Calculated properties

* Ba4IrO6 (space group R-3c): r2SCAN elongation of the equilibrium shape 1.34, flatness of the equilibrium shape 1, share of the equilibrium shape on its main form of face 39 %, mean surface energy of the equilibrium shape 0.78 J/m², formation energy of a 5 nm particle -2.274 eV per atom, sphericity of the equilibrium shape 0.93
* LiFeCrO$_{4}$ (space group #62): r²SCAN+U shear modulus 58 GPa, Young's modulus 149 GPa
* YBi$_{2}$Cu$_{3}$O$_{3}$Se$_{3}$ (space group #59), (302) surface: r2SCAN work function 3.76 eV
* ScGaO$_{3}$ (space group #12), (100) surface, sites: 1: the study of adsorption in the RPA (on RPBE's orbitals and r²SCAN's structures) adsorption energy of H in the RPA 2.42 eV
* Hf7TaC8 (space group Fm-3m): r2SCAN energy of formation -1.06 eV per atom
* Cr$_{5}$B$_{3}$ (space group #140), (001) surface, no spin: r2SCAN work function 4.75 eV [experiment: Cr5B3 (I4/mcm): work function = 2.72 eV (extrapolated to 0 K from linear high-temperature dependence)]
* CsRbPdGe$_{2}$ (space group #132), (100) surface: r²SCAN+rVV10 surface energy 0.18 J/m²
* BaGe$_{3}$O$_{7}$ (space group #4), H$_{\mathrm{i}}$: derived from HSE06, and from the study of a defect (r²SCAN, against HSE06's band edges) formation energy of H⁺ at hydrogen's donor level 1.20 eV
* NaCa$_{7}$Cu$_{6}$O$_{12}$Cl$_{4}$ (space group #38): r²SCAN+rVV10 energy of formation -2.10 eV per atom
* Hf$_{9}$N$_{10}$H$_{2}$ (space group #2): r2SCAN density 12.55 g/cm³, energy above competing phases 126 meV/atom, cohesive energy 6.85 eV/atom, states at Fermi level 0.24 per eV per atom
* CoSn$_{2}$ (space group #140), (110) surface: r2SCAN adsorption energy of COOH by r2SCAN -0.57 eV, adsorption energy of HCOO by r2SCAN -1.34 eV, adsorption energy of COOH less that of HCOO by r2SCAN 0.78 eV
* SrNbON (space group #186): HSE06 calculated band gap 0.65 eV
* GdTi$_{14}$Ge$_{16}$TaO$_{48}$ (space group #146): r²SCAN+U+rVV10 volume 13.9 Å³ per atom
* Ti$_{5}$AlGeSi$_{8}$ (space group #88), (001) surface: r2SCAN (remark: on (001), next to Si and Ti, at a higher saddle than the lowest, with the bond at 1.23 Å) transition-state energy for splitting N2 in r2SCAN 1.210 eV
* Rb$_{2}$ZnZrSeS$_{3}$ (space group #8): HSE06 calculated least direct gap 1.88 eV, calculated band gap with spin-orbit coupling 1.85 eV
* MnTi$_{3}$O$_{6}$ (space group #148): r2SCAN density 4.64 g/cm³, energy above competing phases 24 meV/atom, cohesive energy 6.41 eV/atom, states at Fermi level 0.32 per eV per atom
* Mn$_{2}$InTaO$_{6}$ (space group #146): r²SCAN+U density 6.92 g/cm³
* Mn$_{5}$Ga$_{3}$ (space group #65): r2SCAN energy of the cheapest swap of two unlike atoms 0.05 eV
* Mo$_{4}$Sb$_{2}$O$_{17}$ (space group #2): r2SCAN net moment 0.00 μB per atom
* Ta$_{4}$Nb$_{4}$NiBeSi$_{2}$ (space group #125): r2SCAN volume 15.7 Å³ per atom
* Ca$_{2}$BiTaO$_{6}$ (space group #146): r2SCAN energy of formation -2.81 eV per atom
* ZrZnAl$_{6}$ (space group #123): r2SCAN shear modulus 55.6 GPa, Young's modulus 140 GPa
* RuTaO$_{4}$ (space group #65): r2SCAN energy of formation -2.14 eV per atom
* Ti$_{8}$N$_{7}$ (space group #212): r2SCAN shear modulus 170 GPa, Young's modulus 416 GPa
* PbSn$_{3}$Nb$_{4}$O$_{12}$F$_{4}$ (space group #2): r²SCAN+rVV10 energy of formation -2.60 eV per atom
* Li$_{3}$Ni$_{2}$ (space group #166), (01$\bar{1}$8) surface: PBEsol surface energy 0.82 J/m²
* V$_{2}$W$_{9}$Sn (space group #139): r2SCAN bulk modulus 232 GPa
* GdPS4 (space group I41/acd): HSE06 calculated least direct gap 3.30 eV
* CdZnTe$_{2}$ (space group #160): HSE06+D3 energy of formation -0.48 eV per atom
* CsTh$_{2}$Sb$_{3}$ (space group #164): r2SCAN shear modulus 20 GPa, Young's modulus 51 GPa
* CuP$_{15}$ (space group #2): HSE06 calculated band gap 1.75 eV
* RhPt$_{2}$ (space group #164), (01$\bar{1}$1) surface: r²SCAN+rVV10 surface energy 2.19 J/m²